rev-vdW-DF2 predicts that the band of the O-H stretch of hydrogen-bonded OH bonded to Al and Si (one mode per cell) at the reacting site after the step Al-O-H* + HfCl4 → Al-O-HfCl3* + HCl (earlier: AlMe3 monomer binds at O-H and loses Me as CH4, then H2O replaces the grafted group's Me with OH, releasing CH4 (twice)) on α-cristobalite SiO2(101) with 4.9 single silanols per nm² (1.6 nm² cell) (remark: such values missed their lab check in r2SCAN+rVV10; the product may have lower forms) has a harmonic frequency of 2975 1/cm.